First-principles data

Cu at the Σ9 (221)[1-10] symmetric tilt grain boundary in fcc Al, one solute atom per 0.96 nm² by r2SCAN (remark: not checked against measurements) -> E_seg^FS (substitutional site in bulk Al → most stable site on either fracture surface, negative = bound) -0.12 eV